DFT results

Formula  Case  Theory  Remark  Result
gaseous GaH(NMe2)2  name: bis(dimethylamido)hydridogallium  ωB97X-D3(BJ)  -  Hirshfeld charge on Ga 0.47 e; q_Hirshfeld(terminal H on central Ga) -0.12 e; Hirshfeld charge on each NMe2 ligand -0.18 e
amorphous ternary oxide containing gallium and zinc in a mole ratio of 1 to 2  O atom (bonded to 1 Ga and 3 Zn; 3.60 Å from the defect) at interstitial H (charge -1; as H on metal; nearest metals Zn at 1.6 Å, Zn at 1.8 Å, Ga at 2.8 Å, Ga at 2.9 Å and Ga at 3.1 Å)  HSE06 on r2SCAN geometries  such values missed their lab check; a learned potential made the glass; usually not the lowest form at this charge  C_Q(¹⁷O) 3.32 MHz
pristine p(2×2)-reconstructed Si(100) with buckled dimers  Ga atom (bonded to 3 Cl, and to Si of the surface) of intact adsorbed GaCl3, adsorbate coverage of 0.85 per nm²  HSE06 ΔSCF on r2SCAN+rVV10 geometries  its lab check passed, but had no case like this; partly dissociated, with a bond stretched by over 18%; its calibration, in a metal, may not carry over; at best metastable, as a reacted form is lower; less sure, as electrons probably drifted into a level that the hole pulls down  BE(Ga 2p3/2) relative to E_vac of the surface prior to adsorption (single-line experimental calibration) 1123.55 eV
wurtzite AlN  W at an interstitial site  r2SCAN with HSE06 band edges  a lower state may be missing; spin-orbit coupling matters here, and is left out; less sure for a partly filled d or f shell; an unsure finite-size correction; the host's gap may be too narrow  trap level E_t − E_v (+3/+2) 2.19 eV; trap depth E_c − E_t (+3/+2) 3.40 eV; trap level E_t − E_v (+2/+1) 3.00 eV; trap depth E_c − E_t (+2/+1) 2.60 eV